DFT results

Q: What does r2SCAN give for tetragonal CdZnSi2P4 (I-4, No. 82)?
A: The lattice thermal conductivity along the a axis at 300 K from the Boltzmann transport equation with r2SCAN is 15.75 W m⁻¹ K⁻¹, the κ_ph(300 K) parallel to b from the Peierls–Boltzmann equation at the r²SCAN level is 15.75 W m⁻¹ K⁻¹, the lattice contribution to the c-axis thermal conductivity at 300 K from Boltzmann transport theory at the r2SCAN level is 14.81 W m⁻¹ K⁻¹, the mean free path above which phonons carry half of the heat at 300 K (Boltzmann transport, r²SCAN) is 415.5 nm, the lattice contribution to the thermal conductivity at 300 K (directional average, single isotope per element, r2SCAN + BTE) is 15.96 W m⁻¹ K⁻¹ and the proportion of the scattering of heat-conducting phonons due to four-phonon processes at 300 K with the r²SCAN meta-GGA is 6.9 %.

Q: What does r2SCAN give for CaMg3(CO3)4 (R32)?
A: The lattice thermal conductivity along the a axis at 300 K from the Boltzmann transport equation with r2SCAN is 2.90 W m⁻¹ K⁻¹, the κ_ph(300 K) parallel to b from the Peierls–Boltzmann equation at the r²SCAN level is 2.90 W m⁻¹ K⁻¹, the lattice contribution to the c-axis thermal conductivity at 300 K from Boltzmann transport theory at the r2SCAN level is 3.29 W m⁻¹ K⁻¹, the mean free path above which phonons carry half of the heat at 300 K (Boltzmann transport, r²SCAN) is 5.1 nm, the lattice contribution to the thermal conductivity at 300 K (directional average, single isotope per element, r2SCAN + BTE) is 3.06 W m⁻¹ K⁻¹ and the τ_4ph⁻¹/τ_tot⁻¹ for heat-carrying modes (r2SCAN-BTE, T = 300 K) is 37.6 %.

Q: What does HSE06 give for trigonal BaGeTeO6 (P312, No. 149)?
A: The calculated bandgap is 5.12 eV.

Q: What does r2SCAN give for Li2SnSe3 (Cc)?
A: The formation energy with respect to competing phases is -14 meV per atom and the atomization energy per atom is 3.29 eV per atom.

Q: What does LDA give for Nb2RuB2 (P4/mnc) (compare: mixture)?
A: The volume V calculated within the local density approximation (LDA) is 11.45 A^3/atom and the E_f (LDA) is -0.657 eV per atom.

In the lab, FeSbO4 (rutile, P42/mnm) shows a density of 6 g/cm³ (powder).
Q: What does r2SCAN+U give for orthorhombic FeSbO4 (Cmmm, No. 65)?
A: The density ρ is 6.01 g/cm³ and the formation energy with respect to competing phases is -75 meV per atom.

Task: estimate the r2SCAN result for SrRhAl4 (Pmma).
Answer: volume 19.7 A^3/atom

Q: What does r2SCAN give for 2H-CuScO2 (P63/mmc)?
A: The density ρ is 4.59 g/cm³, the formation energy with respect to competing phases is 12 meV per atom and the atomization energy per atom is 5.98 eV per atom.

Task: estimate the time-dependent r2SCAN result for orthorhombic Ag2FeGeSe4 (Pmn2_1, No. 31).
Answer: main peak position of the TDDFT energy-loss function 17.2 eV

Task: estimate the PBEsol+DMFT at 600 K with no U on the anions, paramagnetic, at long wavelengths result for monoclinic Fe2O2(TeO3) (P2_1/c, No. 14).
Answer: static electronic refractive index (DFT+DMFT) 2.14

Task: estimate the r2SCAN result for orthorhombic BaYCuSe3 (1 3 0) (Cmcm, No. 63).
Answer: ionization potential (IP) 4.13 eV

Q: What does r2SCAN+rVV10 give for defect chalcopyrite CdAl2S4 (I-4)?
A: The magnetic moment is 0.00 μB per atom.